DFT results

Hf5Si3 (P63/mcm), Ru substituting for Si, 1 in 12
functional: HSE06
substitution energy: 1.58 eV

Ag3Sn, (100) film, about 9 Å thick ({11-20} on the underlying hexagonal axes), with Au for the outermost Ag
functional: PBEsol
remark: doubtful
density of states within about 0.2 eV of the Fermi level: 0.471 states/eV per atom

RbLiMoO4 (#173)
functional: r2SCAN
volume: 17.9 Å³/atom

Pt4Cu5Ge (#2)
functional: r2SCAN
density of states within about 0.2 eV of the Fermi level: 0.301 states/eV per atom